Simulation summary

formula; symmetry; functional; formation energy [eV/atom]; experiment
Sr3Ti2ZrO9; P-3m1; hybrid DFT (HSE06); -3.31; -
Y3C; No. 71; DFT-LDA; -0.18; -
PtIrSi; F-43m; LAK; -0.75; -
pyrargyrite (Ag3SbS3); R3c; hybrid DFT (HSE06); -0.22; formation enthalpy = -141 kJ/mol (298 K, EMF)